Computed values

According to r2SCAN, Fe$_{2}$AlSn (Fm$\bar{3}$m) has a density of 7.58 g/cm³, an energy above competing phases of 338 meV/atom, a cohesive energy of 3.88 eV/atom and a states at Fermi level of 1.14 per eV per atom.